Calculated properties

Within r²SCAN+rVV10, an O<sub>F</sub> center (site 3 of 3) in SrCrF<sub>5</sub> (C2/c, monoclinic) (substituted fraction x = 1/20) is found to have a substitution energy of 2.8 eV.
α-Ti was studied in r2SCAN meta-GGA, where its lattice constant a equals 2.934 Å and its lattice constant c equals 4.643 Å. As measured, it has a = 2.95, c = 4.71 Å (hcp).